[r²SCAN] Ca5Ir19Si12 [P-62m]: plasma frequency = 2.37 eV, rms Fermi velocity = 3.41 ×10⁵ m/s, resistivity times mean free path = 31.8 ×10⁻¹⁶ Ω m², lowest plasma frequency = 1.87 eV, highest plasma frequency = 3.15 eV, resistivity times mean free path along best axis = 18.7 ×10⁻¹⁶ Ω m²
[r²SCAN+rVV10] K4Pu3SbTe8 [R-3m, #166]: site moments (Pu) = 4.98 μB
[HSE06] BaCmF5 [C2/c, #15]: computed band gap = 7.2 eV
[r²SCAN+rVV10] Rb4CePm3S8 [R-3m, #166]: net moment without the 4f moments of Pm = 1 μB per formula unit, magnetisation without the 4f moments of Pm = 0.025 T
[r²SCAN] Au4InSnSb2 [I4/mmm, #139]: reflectance (450 nm) = 84 %, reflectance (550 nm) = 82 %, reflectance (633 nm) = 78 %, reflectance (650 nm) = 77 %
[r²SCAN] BaPd4In6 [P-6m2]: elastic constant (C11) = 124 GPa, elastic constant (C12) = 63.1 GPa, elastic constant (C13) = 67.2 GPa, elastic constant (C33) = 129 GPa, elastic constant (C44) = 37.8 GPa
[r²SCAN+U] AuV2O6 [Ibam]: field gradient Vzz (V) = 2.37 ×10²¹ V/m², field gradient's asymmetry (V) = 0.99, quadrupole coupling size (V) = 2.98 MHz, highest NQR line (V) = 0.572 MHz
[HSE06] GeNb3(PO4)6 [R3, #146]: computed least direct gap = 0.65 eV
[r²SCAN] AlP3O9 [Cc, #9]: field gradient Vzz (Al) = 0.63 ×10²¹ V/m², field gradient's asymmetry (Al) = 0.35, quadrupole coupling size (Al) = 2.24 MHz, highest NQR line (Al) = 0.658 MHz
[r²SCAN] MgNiSn [Pnma]: volume = 18 Å³/atom
[r²SCAN] NpPu4O10 [I4/m, #87]: electron mass (in the ab plane) = 5.3 m_e, electron mass (along c) = 32 m_e
[r²SCAN+rVV10] NiPdTe4 [P2/m]: states at the Fermi level = 0.48 per eV per atom
[r²SCAN+U] NaBi2MnO6 [R3, #146]: electron mass (in the ab plane) = 3.7 m_e, electron mass (along c) = 5.3 m_e
[r²SCAN] ZrNb2Ga2 [P4/mbm, #127]: colour CIELAB (L*) = 74, colour CIELAB (a*) = 0.00, colour CIELAB (b*) = 1, colour CIELAB (C*) = 1
[r²SCAN+rVV10] GdAgTe2 [P-42_1m, #113]: gap slope with pressure = -32.9 meV/GPa, computed gap slope with log volume = 1.48 eV, computed least direct gap slope with log volume = 1.44 eV, log moment slope with log volume = 0.00, hydrostatic bulk modulus = 44.9 GPa
[r²SCAN] MnFe6Co5 [Cmmm, #65]: shear modulus = 100 GPa, Young's modulus = 254 GPa, Poisson ratio = 0.27, density = 8.20 g/cm³, hydrostatic bulk modulus = 180 GPa, universal anisotropy index = 0.65
[r²SCAN+U] Cs2BiPuO6 [Fm-3m, #225]: electrons per atom (filled shells, Pu 6d) = 1.7, band centre from the valence band top (filled shells, Pu 6d) = -3.29 eV, electrons per atom (filled shells, Pu 5f) = 4.7, band centre from the valence band top (filled shells, Pu 5f) = -2.01 eV, electrons per atom (filled shells, O 2p) = 4.7, band centre from the valence band top (filled shells, O 2p) = -1.92 eV
[r²SCAN] ZnGa6Sn [P-1, #2]: absorption of a small sphere in water (400 to 700 nm) = 4.9 μm²/μm³, absorption of a small sphere in water (700 to 1350 nm) = 1.7 μm²/μm³
[r²SCAN+U] RbFeSbF6 [P1, #1]: distance to the next valence band of its spin = 1.55 eV, distance to the valence top of the other spin = 1.37 eV
[r²SCAN+rVV10] KAgYCl5 [C2/c, #15]: hole mass (along b) = 5.3 m_e, hole mass (at 11° from a) = 6.6 m_e, hole mass (at 11° from the normal to the ab plane) = 8.2 m_e
[r²SCAN+rVV10] RbGeI2Br [Cm, #8]: mean electron mass = 0.19 m_e
[r²SCAN] Mg2IrGe2 [C2/m]: colour CIELAB (L*) = 75, colour CIELAB (a*) = 4, colour CIELAB (b*) = 3, colour CIELAB (C*) = 5
[r²SCAN] SrPd2AsP [I4mm, #107]: wavelength (dip in reflectance) = 490 nm, reflectance (dip in reflectance) = 38 %
[r²SCAN] NiPt3Ag2 [P-3m1, #164]: interband ε2 (0.5 eV) = 57, interband ε2 (0.75 eV) = 46, interband ε2 (1 eV) = 32, interband ε2 (1.25 eV) = 24, interband ε2 (1.5 eV) = 21, interband ε2 (2 eV) = 14
[r²SCAN] Fe2NiPt5 [Pbam, #55]: resistivity times mean free path along worst axis = 11.9 ×10⁻¹⁶ Ω m², spin polarisation of current = 39 %
[r²SCAN] WC-type ZrS [P-6m2, #187]: nearest neighbours (Zr–S) = 2.64 Å
[r²SCAN] MnNiIr2 [P4/mmm, #123]: elastic constant (C11) = 435 GPa, elastic constant (C12) = 177 GPa, elastic constant (C13) = 207 GPa, elastic constant (C33) = 335 GPa, elastic constant (C44) = 199 GPa, elastic constant (C66) = 170 GPa
[r²SCAN+rVV10] C30H16Cl2CuN4O4 [P-1]: quadrupole coupling size (Cl) = 28.7 MHz, highest NQR line (Cl) = 14.4 MHz
[r²SCAN] CuGeTeO6 [C2/c, #15]: electron density of states mass = 10 m_e, effective density of conduction states at 300 K = 8.5e+20 per cm³, distance to the next conduction band of its spin = 0.00 eV, hole mass = 8.3 m_e, hole density of states mass = 11 m_e, effective density of valence states at 300 K = 9.3e+20 per cm³
[r²SCAN] Al2Si2O7 [C2/c, #15]: mean electron mass = 0.45 m_e
[r²SCAN+rVV10] Ba2SrAlO [P4/mmm, #123]: field gradient Vzz (O) = -0.34 ×10²¹ V/m², field gradient's asymmetry (O) = 0.00, quadrupole coupling size (O) = 0.209 MHz, highest NQR line (O) = 0.063 MHz
[r²SCAN+U+rVV10] Rb3KVCl6 [R-3c, #167]: mean Bader charge (Rb) = 0.86 e, mean Bader charge (K) = 0.84 e, mean Bader charge (V) = 1.44 e, mean Bader charge (Cl) = -0.81 e